Simulation summary

With r2SCAN+rVV10, we obtain for Mn_1 on Al(111) an adatom–Al bond length (shortest) at the most stable site of 2.63 Å, an elevation above the unadsorbed surface's outermost atom at the energetically lowest site of 2.02 Å, an unsigned Hirshfeld spin moment of the adatom in its ground-state adsorption site of 4.75 Bohr magnetons and a relative energy of the hcp site with respect to the fcc site of -0.030 eV.